Task: estimate the r2SCAN result for MgZn₂In₃Al₄SnSbN₁₂ (P1, no. 1).
Answer: D_calc 5.52 g/cm³, decomposition energy (negative if stable) 49 meV per atom and cohesive energy 4.35 eV/atom